Computed values

We ran r2SCAN on Hg₃ZnAs₂Br₂ (Pc) and found that its shear modulus of elasticity is 4 GPa and its Young's modulus E is 11 GPa.
We ran r2SCAN on Ag₂MgSiTe₄ (Pc) and found that its shear modulus of elasticity is 14 GPa and its Young's modulus E is 38 GPa.